compound & space group & functional & magnetization M [μB/atom] \\
\hline
PbBi$_4$Ta$_2$O$_{11}$Te & Ima2, #46 & r2SCAN & 0.00 \\